Calculated properties

Q: What does RPBE give for diffusion of the pair of substitutional Ru and a vacancy on Ni sites along the (110) twin boundary in MnP-type NiSi (remark: not checked against measurements)?
A: The E$_{segr}$ vs the same defect in bulk NiSi (<0 = bound) is -0.49 eV.